DFT results

Calculations on GaGe₂Sb in I4̄2d with HSE06 yield a formation energy of 0.0 eV per atom.